{"compound": "CsRb3K2As2", "space_group": "P3m1", "system": "Sn_As defect (next to 1 Cs, 3 K and 7 Rb), 1 in 8", "method": "rSCAN", "remark": "doubtful: it includes the strain energy of another functional's geometry", "substitution energy E_sub [eV]": 1.63}